{"formula": "intermediate of the InCl2(H2O)-NH2 + HBr reaction (InN cluster model, In–N cleavage, in water)", "case": "3 further explicit waters, etchant at 1 mol/L, its parts already together, a path on which the metal first binds the new group; at this point: with the bond whole and a new group other than water on the metal", "xc": "B3LYP-D4/C-PCM", "In–N distance to the leaving group [Å]": 2.269, "new In–Br bond length [Å]": 2.638, "∠(new ligand–central atom–leaving group) [deg]": 92}
{"formula": "lutetium-doped wurtzite AlN (33.3% of cation sites)", "case": "(0001) film, +1% epitaxial strain, one Al32Lu16N48 SQS supercell", "xc": "r²SCAN+rVV10", "effective number of nearest neighbors of Al": 3.9, "average bond distance of Al to its bonded neighbors [Å]": 1.924, "effective number of nearest neighbors of Lu": 4.1, "average bond distance of Lu to its bonded neighbors [Å]": 2.176, "effective number of nearest neighbors of N": 3.6, "average bond distance of N to its bonded neighbors [Å]": 1.970}